At the LDA level, ZrSc2N2S2 (No. 187) (remark: doubtful) shows a conduction-band effective mass of 0.77 m₀.

According to PBE+D3(BJ), Cs2Te3 (No. 36) ([100]–[010] shear strain: +2.25%) has a conduction-band effective mass of 0.45 m₀.

At the PBEsol level, HfZrGe2O8 (P2) (+2.25% shear strain between [010] and [001]) shows a conduction-band effective mass of 0.47 m₀.

According to LDA, Be2CdN2 (No. 164) has a conduction-band effective mass of 0.24 m₀.

According to r2SCAN, HgMgSeTe (No. 25) has a conduction-band effective mass of 0.10 m₀.

According to rev-vdW-DF2, Sn4S2SeTe (No. 6) has a conduction-band effective mass of 0.22 m₀.

At the PBE level, HgSc2S4 (P-42m) shows a conduction-band effective mass of 0.28 m₀.

At the PBE+D3(BJ) level, ordered GaSe0.75S0.25 (No. 156) (-1% biaxial strain parallel to (0001)) shows a conduction-band effective mass of 0.14 m₀.

At the mBJ level, SnGe2SiO8 (No. 44) (external pressure of 12 GPa) shows a conduction-band effective mass of 0.35 m₀.

At the r2SCAN level, TiZrSrBaO6 (No. 216) shows a conduction-band effective mass of 0.63 m₀.

According to r2SCAN, HfGeO4 (No. 166) has a conduction-band effective mass of 0.41 m₀.

Measurements on unstrained TiO2 (anatase, I41/amd) find an electron mass of 1 m_e (smallest effective mass, slightly oxygen-deficient). According to PBEsol, rutile TiO2 (No. 136) ([110]–[001] shear strain: +3.6%) (remark: doubtful) has a conduction-band effective mass of 0.83 m₀.